| crystal | system | method | remark | thermochemical onset at 0 K [eV] |
|---|---|---|---|---|
| gas-phase electron-impact dissociative ionization e + AcOH → CH3CO⁺ + OH + 2e | parent molecule: acetic acid | ωB97M-V//ωB97X-D3(BJ) | - | 11.57 |
| process MoOBr(g) + e⁻ → MoO(g) + Br⁺(g) + 2e⁻ | - | r2SCAN-D4//ωB97X-D3(BJ) | not checked against measurements | 15.93 |